Simulation summary

Compound & Symmetry & Case & Theory & Remark & Result \\
\hline
TaSi$_{3}$C$_{4}$ & P3m1, #156 & neutral tantalum antisite on the silicon site (site 1 of 3), periodic cell with 32 atoms & DFT-LDA & - & electronic density of states near the Fermi level (within about 0.4 eV) 0.238 states/eV per atom \\
ordered Sn$_{0.5}$Ge$_{0.5}$ & P2$_{1}$/m, #11 & neutral native tin interstitial, periodic cell with 24 atoms & PBE+D3 & - & electronic density of states near the Fermi level (within about 0.4 eV) 0.252 states/eV per atom \\
EuIn$_{2}$As$_{2}$ & P6$_{3}$/mmc, #194 & neutral native indium interstitial, periodic cell with 30 atoms & r2SCAN meta-GGA & doubtful & electronic density of states near the Fermi level (within about 0.4 eV) 0.378 states/eV per atom; near-E$_{F}$ spin polarization 81.14 % \\
WGeSi & I4mm, #107 & germanium-site bismuth, substitution level 1/9 & r2SCAN meta-GGA & - & electronic density of states near the Fermi level (within about 0.4 eV) 0.180 states/eV per atom \\
ordered HfSSe$_{0.5}$Te$_{0.5}$ & P3m1, #156 & hafnium-site yttrium (6-fold site), substitution level 1/8 & rVV10 & - & electronic density of states near the Fermi level (within about 0.4 eV) 0.227 states/eV per atom \\
In$_{2}$GaSb$_{3}$ & P3m1, #156 & neutral lithium in an interstitial position, periodic cell with 24 atoms & optB88-vdW & - & electronic density of states near the Fermi level (within about 0.4 eV) 0.126 states/eV per atom \\
CoNiGe$_{2}$ & Pmc2$_{1}$, #26 & cobalt-site lithium, 25% Li doping & r²SCAN+rVV10 & - & electronic density of states near the Fermi level (within about 0.4 eV) 0.347 states/eV per atom \\
Na$_{2}$AuSn & F-43m, #216 & neutral gold vacancy, periodic cell with 32 atoms & WC & - & electronic density of states near the Fermi level (within about 0.4 eV) 0.355 states/eV per atom \\
2H-tantalum disulfide & - & neutral tantalum vacancy, periodic cell with 24 atoms & rev-vdW-DF2 & doubtful & electronic density of states near the Fermi level (within about 0.4 eV) 0.593 states/eV per atom \\
PdCuP & P-62m, #189 & phosphorus-site sulfur (9-fold site), 11.1% S doping & DFT (PBEsol) & - & electronic density of states near the Fermi level (within about 0.4 eV) 0.407 states/eV per atom \\
ordered Hf$_{0.5}$Ti$_{0.5}$Si$_{1.5}$Ge$_{0.5}$ & Cm, #8 & neutral germanium vacancy (next to 4 Hf, 2 Si and 2 Ti), periodic cell with 24 atoms & r2SCAN meta-GGA & - & electronic density of states near the Fermi level (within about 0.4 eV) 0.284 states/eV per atom \\
CoNi$_{2}$S$_{4}$ & I4$_{1}$/amd, #141 & neutral nickel vacancy, periodic cell with 28 atoms & DFT (PBE) & - & electronic density of states near the Fermi level (within about 0.4 eV) 0.606 states/eV per atom \\
Zr2Ti3N5 & R-3m & P substituting for N (site 3 of 3), 20% P & SCAN & - & electronic density of states near the Fermi level (within about 0.4 eV) 0.425 states/eV per atom \\
ordered Hf$_{0.25}$Zr$_{0.5}$Ti$_{0.25}$N & P2/m, #10 & zirconium-site molybdenum (site 2 of 2), substitution level 1/8 & DFT (PBEsol) & - & electronic density of states near the Fermi level (within about 0.4 eV) 0.350 states/eV per atom \\
Al$_{4}$N$_{3}$P & P3m1, #156 & nitrogen-site carbon (site 3 of 3), 16.7% C doping & WC & - & electronic density of states near the Fermi level (within about 0.4 eV) 0.104 states/eV per atom \\
V$_{2}$Al$_{5}$ & P4/mbm, #127 & - & WC & - & electronic density of states near the Fermi level (within about 0.4 eV) 0.598 states/eV per atom \\
NbMoAl6 & P4/mmm & Sn substituting for Al (next to 8 Al and 4 Mo), 1 in 24 & DFT (PBEsol) & - & electronic density of states near the Fermi level (within about 0.4 eV) 0.383 states/eV per atom \\
NbMoS$_{2}$Se$_{2}$ & P-6m2, #187 & neutral sulfur antisite on the selenium site, periodic cell with 24 atoms & PBE+D3(BJ) & doubtful & electronic density of states near the Fermi level (within about 0.4 eV) 0.412 states/eV per atom \\
Ta$_{3}$Ge$_{2}$Si$_{4}$ & C2, #5 & - & r2SCAN meta-GGA & - & electronic density of states near the Fermi level (within about 0.4 eV) 0.293 states/eV per atom \\
ordered Pt$_{2}$Ge$_{0.5}$Si$_{0.5}$ & C2/m, #12 & neutral silicon vacancy, periodic cell with 24 atoms & DFT (PBE) & - & electronic density of states near the Fermi level (within about 0.4 eV) 0.352 states/eV per atom \\
TaSiC$_{2}$ & P3m1, #156 & - & DFT (PBE) & - & electronic density of states near the Fermi level (within about 0.4 eV) 0.251 states/eV per atom \\
HfZrN2 & P-3m1 & Mo substituting for Hf, 1 in 8 & DFT (PBE) & - & electronic density of states near the Fermi level (within about 0.4 eV) 0.291 states/eV per atom \\
Ba$_{5}$Al$_{5}$Pb & P-6m2, #187 & - & MS2 & - & electronic density of states near the Fermi level (within about 0.4 eV) 0.422 states/eV per atom \\
AuFeCr$_{2}$Te$_{6}$ & R3, #146 & - & r2SCAN meta-GGA & - & electronic density of states near the Fermi level (within about 0.4 eV) 0.580 states/eV per atom; near-E$_{F}$ spin polarization -6.18 %; maximum site-projected spin moment 3.233 μ_B \\
Hf$_{2}$Ti$_{2}$P$_{3}$ & R3, #146 & - & DFT (PBE) & - & electronic density of states near the Fermi level (within about 0.4 eV) 0.600 states/eV per atom \\
TiAl$_{3}$ (titanium trialuminide) & Cmmm, #65 & - & revTPSS & - & electronic density of states near the Fermi level (within about 0.4 eV) 0.557 states/eV per atom \\
TiS$_{2}$ (titanium disulfide) & P-3m1, #164 & neutral native titanium interstitial, periodic cell with 27 atoms & GFN1-xTB (tight binding) & doubtful: it relaxed to a cell whose proportions differ from the given one's by over 8% & electronic density of states near the Fermi level (within about 0.4 eV) 0.932 states/eV per atom \\
ordered Ta$_{0.25}$Nb$_{0.75}$N & Imm2, #44 & niobium-site bismuth (site 2 of 2), 6.67% Bi doping & optB88-vdW & - & electronic density of states near the Fermi level (within about 0.4 eV) 0.207 states/eV per atom \\
NbSe$_{2}$ (niobium diselenide) & - & neutral selenium vacancy in a sheet, with +2.4% equibiaxial in-plane strain applied to a 36-atom cell & DFT (PBEsol) & doubtful & electronic density of states near the Fermi level (within about 0.4 eV) 0.552 states/eV per atom \\
Ti$_{2}$Al$_{5}$ & R-3m, #166 & neutral aluminum vacancy (site 3 of 3), periodic cell with 28 atoms & DFT (PBEsol) & - & electronic density of states near the Fermi level (within about 0.4 eV) 0.681 states/eV per atom \\
Ti$_{3}$NbAl$_{2}$C$_{2}$ & P3m1, #156 & neutral aluminum antisite on the carbon site (next to 3 Nb and 3 Ti), periodic cell with 32 atoms & DFT (PBE) & - & electronic density of states near the Fermi level (within about 0.4 eV) 0.396 states/eV per atom \\
TiPtPd2Si4 & Pm & neutral Pd-on-Ti antisite, 32-atom cell & DFT-LDA & - & electronic density of states near the Fermi level (within about 0.4 eV) 0.380 states/eV per atom \\